First-principles data

one Ag atom replacing one Sc atom 2.6 Å under the Sc-terminated (010) face of ScSi, lattice parameters c < a < b by rev-vdW-DF2 → signed vertical distance of Ag above the clean slab's top atoms -2.95 Å, Ag displacement from the ideal lattice site 0.32 Å, Ag–Si nearest-neighbour distance 2.54 Å, AIM atomic charge q_Ag -0.28 e, largest shift in a host atom's position 0.10 Å